| formula | symmetry | system | theory | surface formation energy [J m-2] |
|---|---|---|---|---|
| Na3SbO4(10-1) surface | P2/c, #13 | - | r2SCAN+rVV10 | 0.81 |
| CoNb3S6 | P6322 | (0001) surface | DFT-r2SCAN | 0.58 |